We ran DFT-PBEsol on ordered SnS0.2Se0.6Te0.2 in R3m and found that its elastic constant C44 is 50.66 GPa, its Poisson's ratio (Hill average) is 0.258, its longitudinal speed of sound in a polycrystal is 3.960 km/s, its transverse speed of sound in a polycrystal is 2.263 km/s and its elastic Debye temperature is 250.7 K.